1. ZnMnGeO4 (Pnma): r2SCAN+U bulk over shear modulus 2.68, longitudinal sound speed 6.08 km/s, transverse sound speed 3.03 km/s, mean sound speed 3.40 km/s, Debye temperature 446 K, minimum lattice thermal conductivity 1.3 W/(m K)
2. Zr2Cu2Zn15 (R-3m): r²SCAN (remark: metallic, and in good metals electrons carry most of the heat) bulk over shear modulus 1.74, longitudinal sound speed 5.12 km/s, transverse sound speed 2.92 km/s, mean sound speed 3.25 km/s, Debye temperature 397 K, minimum lattice thermal conductivity 1.0 W/(m K)
3. L12 ThRh3: r²SCAN (remark: metallic, and in good metals electrons carry most of the heat) bulk over shear modulus 2.34, longitudinal sound speed 4.71 km/s, transverse sound speed 2.46 km/s, mean sound speed 2.75 km/s, Debye temperature 317 K, minimum lattice thermal conductivity 0.80 W/(m K)
4. Ti2O3 (P-1): r2SCAN+U bulk over shear modulus 2.50, longitudinal sound speed 7.93 km/s, transverse sound speed 4.05 km/s, mean sound speed 4.54 km/s, Debye temperature 611 K, minimum lattice thermal conductivity 1.8 W/(m K) [measured: Ti2O3 (corundum, R-3c): Debye temperature = 674 K (calorimetric); Ti2O3 (α-Al2O3 type, R-3c): longitudinal speed of sound = 8.523 km/s (300 K, Hill average of single-crystal constants, ultrasonic pulse), transverse speed of sound = 4.529 km/s (300 K, Hill average of single-crystal constants, ultrasonic pulse)]
5. LaMg5Ni2 (Immm): r²SCAN (remark: metallic, and in good metals electrons carry most of the heat) bulk over shear modulus 2.46, longitudinal sound speed 4.70 km/s, transverse sound speed 2.41 km/s, mean sound speed 2.70 km/s, Debye temperature 293 K, minimum lattice thermal conductivity 0.70 W/(m K)
6. Sc8Ag2Sn (C2/m): r²SCAN (remark: metallic, and in good metals electrons carry most of the heat) bulk over shear modulus 1.99, longitudinal sound speed 4.95 km/s, transverse sound speed 2.71 km/s, mean sound speed 3.03 km/s, Debye temperature 319 K, minimum lattice thermal conductivity 0.72 W/(m K)
7. NiHfON (P2_1/m): r²SCAN bulk over shear modulus 2.75, longitudinal sound speed 5.06 km/s, transverse sound speed 2.50 km/s, mean sound speed 2.81 km/s, Debye temperature 382 K, minimum lattice thermal conductivity 1.2 W/(m K)
8. Zr3Ir2PtAl3 (P-62m): r²SCAN (remark: metallic, and in good metals electrons carry most of the heat) bulk over shear modulus 2.68, longitudinal sound speed 5.14 km/s, transverse sound speed 2.57 km/s, mean sound speed 2.88 km/s, Debye temperature 331 K, minimum lattice thermal conductivity 0.85 W/(m K)
9. LiCa2C3H (P4/mbm): r²SCAN bulk over shear modulus 1.80, longitudinal sound speed 7.62 km/s, transverse sound speed 4.31 km/s, mean sound speed 4.79 km/s, Debye temperature 617 K, minimum lattice thermal conductivity 1.7 W/(m K)
10. NbMn2Ni9 (P4/mmm): r²SCAN (remark: metallic, and in good metals electrons carry most of the heat) bulk over shear modulus 1.99, longitudinal sound speed 6.15 km/s, transverse sound speed 3.37 km/s, mean sound speed 3.76 km/s, Debye temperature 495 K, minimum lattice thermal conductivity 1.4 W/(m K)
11. Ca3CuIrO6 (C2/c): r²SCAN bulk over shear modulus 2.26, longitudinal sound speed 5.69 km/s, transverse sound speed 3.00 km/s, mean sound speed 3.36 km/s, Debye temperature 433 K, minimum lattice thermal conductivity 1.2 W/(m K)
12. Mn2O3 (R-3): r2SCAN+U bulk over shear modulus 2.87, longitudinal sound speed 7.37 km/s, transverse sound speed 3.59 km/s, mean sound speed 4.04 km/s, Debye temperature 558 K, minimum lattice thermal conductivity 1.7 W/(m K)
13. D022 Mn3Ge: r²SCAN (remark: metallic, and in good metals electrons carry most of the heat) bulk over shear modulus 1.46, longitudinal sound speed 5.52 km/s, transverse sound speed 3.30 km/s, mean sound speed 3.65 km/s, Debye temperature 464 K, minimum lattice thermal conductivity 1.2 W/(m K)
14. BaSrIn2Sn2 (P63/mmc): r²SCAN (remark: metallic, and in good metals electrons carry most of the heat) bulk over shear modulus 1.50, longitudinal sound speed 3.48 km/s, transverse sound speed 2.07 km/s, mean sound speed 2.29 km/s, Debye temperature 212 K, minimum lattice thermal conductivity 0.41 W/(m K)
15. Rb2VOF5 (I4mm): r²SCAN bulk over shear modulus 2.47, longitudinal sound speed 2.94 km/s, transverse sound speed 1.51 km/s, mean sound speed 1.69 km/s, Debye temperature 195 K, minimum lattice thermal conductivity 0.50 W/(m K)
16. Ca5Ge2Bi (I4/mcm): r²SCAN (remark: metallic, and in good metals electrons carry most of the heat) bulk over shear modulus 1.26, longitudinal sound speed 4.57 km/s, transverse sound speed 2.84 km/s, mean sound speed 3.13 km/s, Debye temperature 304 K, minimum lattice thermal conductivity 0.61 W/(m K)